First-principles data

Crystal	Space group	Method	Remark	B/G	Longitudinal sound velocity vL [km s⁻¹]	Transverse acoustic velocity [km s⁻¹]	Average sound speed v_avg [km s⁻¹]	Debye temperature [K]	κ_min [W/(m·K)]
Mg4MnPt5	#123	DFT-r2SCAN	metallic, and in good metals electrons carry most of the heat	2.07	4.41	2.39	2.67	320	0.83
Sc2MgGeC	#123	DFT-r2SCAN	metallic, and in good metals electrons carry most of the heat	1.14	7.57	4.81	5.29	614	1.5
ScPd5Pt6	#71	DFT-r2SCAN	metallic, and in good metals electrons carry most of the heat	3.10	4.42	2.10	2.36	283	0.78
NaHoS2	R-3m	DFT-r2SCAN	-	1.47	4.55	2.72	3.01	318	0.70
MgAg4Sb	#12	DFT-r2SCAN	metallic, and in good metals electrons carry most of the heat	3.99	3.50	1.52	1.71	191	0.51
La3Ga4Si6	#164	DFT-r2SCAN	metallic, and in good metals electrons carry most of the heat	2.96	4.62	2.23	2.50	267	0.65
NaNd2IrO6	#14	DFT-r2SCAN	-	2.24	5.11	2.70	3.02	383	1.1
Cu3PSe4	#31	DFT-r2SCAN	-	2.28	4.56	2.40	2.68	292	0.70